r2SCAN+rVV10 run on K3LiPa3Se8 [R-3m] finished: magnetic moment per atom = 0.2 μB/atom